First-principles data

| formula | symmetry | method | remark | result |
|---|---|---|---|---|
| Mg1 S1 Te4 Zn4 | I-4, tetragonal | PET-MAD-S 1.6 (machine-learned potential) | without LO-TO splitting | ω_max(Γ) 280 1/cm |
| Al2 Zn3 | I4/mmm, tetragonal | r²SCAN+rVV10 | - | density of states within about 0.2 eV of the Fermi energy 0.262 states/eV per atom |
| Y2ScInN4 | Pmmm | DFT-PBEsol | - | computed band-gap energy 0.61 eV |
| Al2 In1 Sb3 | I-4m2, tetragonal | DFT (LDA) | - | atomic volume 30.0 Å^3/atom |